{"formula": "In2ScAl2N5", "sg": "I-4m2", "case": "on the lattice of In2GaAl2N5", "xc": "r²SCAN+rVV10", "hole mass (harmonic mean over directions) [m_e]": 0.866}